First-principles data

Crystal  System  Method  Remark  Result
a-SiO₂ (4.1 OH/nm²)  reaction [C7H5O2]* + MoCl5 → Cl* + [C7H5O2]MoCl4 at a full inhibitor layer of benzoic acid (bound by PhCOOH + OH* → C7H5O2* + H2O; 3.4 per nm²), less one molecule per cell,, 1.45 nm² cell  HSE06-D3(BJ)//r2SCAN+rVV10  not checked against measurements; one patch of a glass that a learned potential made; the slab has a lower form  transition-state energy referenced to the reactants at infinite separation 0.87 eV; surface reaction barrier starting from the adsorbed state 2.29 eV; ΔE_rxn (separated reactants → adsorbed products) -0.49 eV; overall energy change of reaction from isolated reactants to isolated products 0.32 eV
clean (110) facet of W  reaction [C6H6N]* + HfCp2Cl2 → Cl* + [C6H6N]Hf(C5H5)2Cl* (HfCp2Cl2 = dichlorobis(cyclopentadienyl)hafnium) at a full inhibitor layer of aniline (bound by aniline → C6H6N* + ½ H2; 2.7 per nm²), 1.48 nm² cell  rev-vdW-DF2//r2SCAN+rVV10  not checked against measurements; an unconfirmed saddle  transition-state energy referenced to the reactants at infinite separation 0.63 eV; surface reaction barrier starting from the adsorbed state 1.41 eV
a-HfO₂ (6.7 OH/nm²)  reaction O-H* + Hf(NMe2)4 → O-Hf(NMe2)3* + HNMe2 (Hf(NMe2)4 = tetrakis(dimethylamido)hafnium) at a full inhibitor layer of butyltrihydroxysilane (bound by Si(nBu)(OH)3 + OH* → SiC4H11O3* + H2O; 4.2 per nm²), 1.19 nm² cell  ωB97M-V//r2SCAN+rVV10  not checked against measurements; from a constrained structure, not a true saddle; one patch of a glass that a learned potential made; other bonds change too; the reference layer relaxed to a lower form  transition-state energy referenced to the reactants at infinite separation 5.00 eV; surface reaction barrier starting from the adsorbed state 5.83 eV; TS energy on the inhibited surface relative to that on the uninhibited surface, each at its best site 7.13 eV
bare Ru(0001)  reaction [C11H26NSi]* + Hf(NMe2)4 → NMe2* + [C11H26NSi]Hf(NMe2)3* (Hf(NMe2)4 = tetrakis(dimethylamido)hafnium) at a full inhibitor layer of (dimethylamino)dimethyl(octyl)silane (bound by SiMe2(nOct)(NMe2) → SiC12H28N* + ½ H2; 1.9 per nm²), less one molecule per cell,, 1.57 nm² cell  r2SCAN+rVV10  not checked against measurements; from a constrained structure, not a true saddle; the reference layer relaxed to a lower form  transition-state energy referenced to the reactants at infinite separation 1.44 eV; surface reaction barrier starting from the adsorbed state 2.67 eV
clean (100) surface of TiN  reaction Ru(chd)(CO)3 → C9H7O3Ru* + H* (by C-H scission, on the surface's metal atoms; Ru(chd)(CO)3 = tricarbonyl(1,3-cyclohexadiene)ruthenium) at a full inhibitor layer of aniline (bound by aniline → C6H6N* + ½ H2; 4.5 per nm²), 1.78 nm² cell  rev-vdW-DF2//r2SCAN+rVV10  not checked against measurements; from a constrained structure, not a true saddle  transition-state energy referenced to the reactants at infinite separation 4.65 eV; surface reaction barrier starting from the adsorbed state 5.07 eV; TS energy on the inhibited surface relative to that on the uninhibited surface, each at its best site 4.50 eV
clean (111) facet of Cu  reaction Ru(tmm)(CO)3 → Ru(tmm)(CO)2* + CO* (Ru(tmm)(CO)3 = tricarbonyl(trimethylenemethane)ruthenium) at a full inhibitor layer of p-toluidine (bound by toluidine → C7H8N* + ½ H2; 4.0 per nm²), 1.48 nm² cell  optB88-vdW//r2SCAN+rVV10  not checked against measurements; a surface atom is drawn up, over an unknown barrier; an unconfirmed saddle; the inhibitors move aside, over an unknown barrier  transition-state energy referenced to the reactants at infinite separation 1.29 eV; surface reaction barrier starting from the adsorbed state 1.85 eV; TS energy on the inhibited surface relative to that on the uninhibited surface, each at its best site 1.33 eV